DFT results

According to PW91, monoclinic PdIr2PtGe2Si2 (Pm) has a density of states within about 0.4 eV of the Fermi energy of 0.207 states/eV per atom and an E_mix (ref. PtPd3Ge2Si2 and PtIr3Ge2Si2, both Pm) of -20.79 meV per atom.
According to PBE0@PBE, the (110) surface of ZnCdTe2 (I-42d) (6.7 Å film) has a theoretical minimum direct energy gap of 3.114 eV.
According to PBEsol, arsenic substituting for germanium (AsGe) (next to 2 Pb and 2 Si) in orthorhombic PbSi2Ge3 (Imm2) (3.7% As) has a cell length a of 4.063 Å, a b lattice parameter of 12.24 Å, a lattice constant c of 5.827 Å, a mean dopant-site bond length (CN = 4) of 2.586 Å and a per-atom volume change ΔV/V_0 of 0.178 %.
According to r2SCAN, a 2D form of ordered MoTe0.75S0.25Se (remark: doubtful) has an ionization energy of 5.2 eV.